First-principles data

We ran r²SCAN on ZrFeOs2B2 [Cmmm] (parallel spins) (remark: doubtful) and found that its average volume per atom is 12.3 Å^3/atom. We ran r²SCAN on Ni2CuIn5 [Imm2] and found that its electronic density of states near the Fermi level (within about 0.2 eV) is 0.444 states/eV per atom. When SrPtGe3 [I4mm] (under biaxial strain of -4.5% in the (001) plane) is calculated with vdW-DF-cx, the electronic density of states near the Fermi level (within about 0.2 eV) is 0.261 states/eV per atom. When AuAgPd2In2 [P3m1] (+1% biaxial strain in the (0001) plane) is calculated with r²SCAN, the electronic density of states near the Fermi level (within about 0.2 eV) is 0.366 states/eV per atom and the mean in-plane normal stress in the tension-positive convention is 2.416 GPa. We ran DFT-LDA on Tl2TeCl4Br2 [I4/mmm] (remark: without LO-TO splitting) and found that its ω_max(Γ) is 293 cm⁻¹. We ran PET-MAD-S 1.6 (machine-learned potential) on Zn5SnSe4Te2 [Pmm2] and found that its frequency of the lowest Γ-point optical mode (negative values denote imaginary frequencies) is -150.9 cm⁻¹. When MgLi5 [P-62m] is calculated with r²SCAN, the ΔHf is -0.02 eV/atom. We ran HSE on CsCaBiBr6 [P-31c] and found that its ρ_calc is 3.613 g/cm^3, its average nearest-neighbor distance is 2.967 Å, its a is 7.533 Å and its lattice parameter c is 16.11 Å.